Simulation summary

At the HISS level, a missing Si atom close to the HfSiO<sub>4</sub>/Si(001) heterointerface (8.6 Å into the Si from interface 1, the upper (001) face of Si against HfSiO4, at a site bonded to 4 Si) (remark: one site in one model; shallow levels aren't counted; the defect moves or rebonds away from this site) shows a thermodynamically stable charge state with the Fermi level at the Si valence band maximum of 1 e and an equilibrium charge state at E<sub>F</sub> = E<sub>C</sub> in Si of -1 e.